BaMgS2 (Pnma) was studied in HSE06, where its cell length a equals 7.254 Å, its cell length b equals 4.128 Å, its cell length c equals 14.04 Å, its D_calc equals 3.566 g/cm³, its average nearest-neighbor distance ⟨dNN⟩ equals 2.626 Å and its min. internuclear distance equals 2.420 Å.